{"compound": "Y2BiSbO8", "space_group": "Cmmm", "system": "neutral missing oxygen atom (next to 1 Sb and 2 Y), 24-atom cell", "method": "HSEsol", "calculated E_gap (HOMO-LUMO) [eV]": 1.050}
{"compound": "kesterite CZTSe", "system": "magnesium-for-tin substitution, 1 in 5", "method": "DFT-PBEsol", "calculated E_gap (HOMO-LUMO) [eV]": 0.000}
{"compound": "ordered In0.375Ga0.625As", "space_group": "R3m", "system": "neutral missing arsenic atom (site 3 of 8), 48-atom cell", "method": "SG4", "calculated E_gap (HOMO-LUMO) [eV]": 0.000}
{"compound": "BaCoF6", "space_group": "R-3m", "system": "neutral F vacancy, 32-atom cell", "method": "HISS", "calculated E_gap (HOMO-LUMO) [eV]": 2.184, "total spin magnetic moment of the cell [μB]": 19, "largest local spin magnetic moment μ_spin [μB]": 3.680}
{"compound": "SbBrCl3", "space_group": "P1", "method": "HSE06+D3(BJ)", "calculated E_gap (HOMO-LUMO) [eV]": 2.394}
{"compound": "Hg2Zn2Se3Te", "space_group": "R3m", "method": "DFT-HSE06", "calculated E_gap (HOMO-LUMO) [eV]": 0.061}
{"compound": "WMo4S8Se2", "space_group": "Cm", "system": "phosphorus-for-sulfur substitution (site 4 of 8), 1 in 24", "method": "SCAN+rVV10", "calculated E_gap (HOMO-LUMO) [eV]": 0.000}
{"compound": "Cd5HgS4Te2", "space_group": "P1", "system": "arsenic-for-sulfur substitution (site 3 of 4), 1 in 16", "method": "DFT-PBEsol", "calculated E_gap (HOMO-LUMO) [eV]": 0.000}
{"compound": "K3ReC4N4O2", "space_group": "P-1", "system": "neutral missing oxygen atom, 28-atom cell", "method": "DFT-PBEsol", "calculated E_gap (HOMO-LUMO) [eV]": 0.372}
{"compound": "HfTi2Te6", "system": "vanadium-for-titanium substitution in a sheet, 1 in 8", "method": "r2SCAN+rVV10", "remark": "doubtful: the moment doesn't fit the electron count, so bands are partly filled on this k-mesh", "calculated E_gap (HOMO-LUMO) [eV]": 0.000}
{"compound": "In6P2AsSb3", "space_group": "Pmm2", "method": "DFT (LDA)", "calculated E_gap (HOMO-LUMO) [eV]": 0.000}
{"compound": "CuAl3As2Se2", "space_group": "P-4m2", "system": "germanium-for-aluminum substitution (next to 2 As and 2 Se), 1 in 12", "method": "mBEEF", "calculated E_gap (HOMO-LUMO) [eV]": 0.000}
{"compound": "In5Al2Sb7", "space_group": "Cm", "system": "boron-for-aluminum substitution (site 1 of 2), 1 in 6", "method": "DFT (LDA)", "calculated E_gap (HOMO-LUMO) [eV]": 0.000}
{"compound": "θ-aluminum oxide", "system": "erbium-for-aluminum substitution (4-fold site), 1 in 24", "method": "DFT-HSE06", "calculated E_gap (HOMO-LUMO) [eV]": 6.244, "total spin magnetic moment of the cell [μB]": 3, "largest local spin magnetic moment μ_spin [μB]": 2.963}
{"compound": "lithia", "space_group": "P42/mnm", "system": "nitrogen-for-oxygen substitution, 1 in 8", "method": "AK13", "calculated E_gap (HOMO-LUMO) [eV]": 2.135}
{"compound": "Sn3Ge2Si2", "space_group": "P1", "system": "As substituting for Si (next to 3 Ge and 1 Si), 1 in 8", "method": "DFT-PBEsol", "calculated E_gap (HOMO-LUMO) [eV]": 0.000}
{"compound": "BaSi2", "space_group": "P4332", "system": "Cr substituting for Si, 1 in 16", "method": "DFT-HSE06", "calculated E_gap (HOMO-LUMO) [eV]": 0.000, "largest local spin magnetic moment μ_spin [μB]": 3.916}
{"compound": "ordered InP0.5Sb0.5", "space_group": "Pm", "system": "neutral missing phosphorus atom (site 2 of 3), 24-atom cell", "method": "DFT-r2SCAN", "calculated E_gap (HOMO-LUMO) [eV]": 0.000}
{"compound": "cubic tin(II) telluride", "system": "cadmium-for-tin substitution, 1 in 16", "method": "GAM", "calculated E_gap (HOMO-LUMO) [eV]": 0.000}
{"compound": "LaTaO4", "space_group": "Cmc21", "system": "Pt substituting for Ta, 1 in 4", "method": "DD-r2SCANH", "calculated E_gap (HOMO-LUMO) [eV]": 2.335, "total spin magnetic moment of the cell [μB]": 1, "largest local spin magnetic moment μ_spin [μB]": 0.566}
{"compound": "barium triselenide", "space_group": "Cmcm", "method": "DFT (LDA)", "calculated E_gap (HOMO-LUMO) [eV]": 0.000}
{"compound": "ilmenite LN", "system": "cobalt-for-lithium substitution, 25% Co", "method": "DFT-HSE06", "calculated E_gap (HOMO-LUMO) [eV]": 1.459, "total spin magnetic moment of the cell [μB]": 2, "largest local spin magnetic moment μ_spin [μB]": 2.253}
{"compound": "TiSnPt2S8", "space_group": "P2/m", "system": "Nb substituting for Pt (site 1 of 2), 1 in 4", "method": "SOGGA", "calculated E_gap (HOMO-LUMO) [eV]": 0.000}
{"compound": "NaFe2BiO6", "space_group": "R3", "system": "neutral missing sodium atom, 40-atom cell", "method": "N12-SX", "remark": "doubtful: the moment doesn't fit the electron count, so bands are partly filled on this k-mesh", "calculated E_gap (HOMO-LUMO) [eV]": 0.000, "total spin magnetic moment of the cell [μB]": 28, "largest local spin magnetic moment μ_spin [μB]": 3.219}
{"compound": "ordered CoGe0.375Si0.625", "space_group": "R3", "system": "iridium-for-cobalt substitution (site 3 of 4), 1 in 16", "method": "DFT-r2SCAN", "calculated E_gap (HOMO-LUMO) [eV]": 0.000}
{"compound": "ordered Si0.5Ge0.5", "space_group": "Cm", "system": "manganese-for-silicon substitution (next to 3 Ge and 1 Si), 1 in 18", "method": "DFT-PBEsol", "calculated E_gap (HOMO-LUMO) [eV]": 0.000}
{"compound": "TlSe-type In0.5Ga0.5Te", "space_group": "I4/mcm", "system": "tantalum-for-indium substitution, 1 in 8", "method": "DFT-HSE06", "remark": "doubtful: the moment doesn't fit the electron count, so bands are partly filled on this k-mesh", "calculated E_gap (HOMO-LUMO) [eV]": 0.000, "total spin magnetic moment of the cell [μB]": 2.75, "largest local spin magnetic moment μ_spin [μB]": 1.574}
{"compound": "Sr3Al2Hf3O12", "space_group": "R3", "system": "neutral O vacancy (site 1 of 4), 40-atom cell", "method": "evGW0@r2SCAN", "calculated E_gap (HOMO-LUMO) [eV]": 3.880}
{"compound": "MgCd6Se3Te4", "space_group": "R3m", "system": "indium-for-cadmium substitution (site 5 of 6), 1 in 18", "method": "HSE12s", "calculated E_gap (HOMO-LUMO) [eV]": 0.000}
{"compound": "SrCuSF", "space_group": "P4/nmm", "system": "bismuth-for-sulfur substitution, 1 in 8", "method": "DSH", "calculated E_gap (HOMO-LUMO) [eV]": 0.000, "largest local spin magnetic moment μ_spin [μB]": 0.227}
{"compound": "Hf2C", "space_group": "Fd-3m", "system": "Zr substituting for Hf, 1 in 32", "method": "BLYP", "calculated E_gap (HOMO-LUMO) [eV]": 0.000}
{"compound": "Mg2Sn2P3As", "space_group": "C2", "system": "germanium-for-phosphorus substitution (site 1 of 2), 1 in 12", "method": "DFT-HSE06", "calculated E_gap (HOMO-LUMO) [eV]": 0.593, "total spin magnetic moment of the cell [μB]": 1, "largest local spin magnetic moment μ_spin [μB]": 0.301}